DFT results

## tetragonal AgPo2Y (space group P-421m)
DFT-HSE06 results
theoretical smallest direct gap: 0.96 eV

## In2TeO6 (space group P321)
DFT-r2SCAN results
theoretical smallest direct gap: 2.06 eV

## half-Heusler NiSiZr
DFT-r2SCAN results
theoretical smallest direct gap: 1.19 eV

## trigonal GeO6SrTe (space group P312)
DFT-HSE06 results
theoretical smallest direct gap: 5.38 eV

## rhombohedral F6MgRe (space group R-3)
DFT-r2SCAN results
theoretical smallest direct gap: 4.26 eV

## Na3VO4 (space group Pnma), no spin
DFT-r2SCAN results
theoretical smallest direct gap: 4.08 eV

## Ag2BrCl (space group R-3m)
DFT-HSE06 results
theoretical smallest direct gap: 2.13 eV

## orthorhombic BrSSc (space group Pmmn)
DFT-HSE06 results
theoretical smallest direct gap: 3.13 eV

## OsBe2H6 (space group Fm-3m)
DFT-HSE06 results
theoretical smallest direct gap: 3.88 eV

## triclinic MoO6W (space group P-1)
DFT-HSE06 results
theoretical smallest direct gap: 2.91 eV

## orthorhombic AlLuO3 (space group Pnma)
DFT-r2SCAN results
theoretical smallest direct gap: 6.77 eV

## orthorhombic AgSe2Y (space group Pnma)
DFT-HSE06 results
theoretical smallest direct gap: 2.77 eV

## Ca2Ge (space group Pnma)
DFT-HSE06 results
theoretical smallest direct gap: 0.74 eV

## tetragonal O8Te2Th5 (space group I4/mmm)
DFT-PBEsol results
theoretical smallest direct gap: 0.60 eV

## FeMoO4Cl (space group P4/nmm)
r2SCAN+U+rVV10 results
theoretical smallest direct gap: 2.53 eV

## TeClF5 (space group P1)
DFT-HSE06 results
theoretical smallest direct gap: 4.91 eV